DFT results

r²SCAN run on Ba4HfAs4 [P-43n] finished: net moment = 0.00 μB/atom
r2SCAN+rVV10 run on HgAsP [Pna21] finished: net moment = 0.00 μB/atom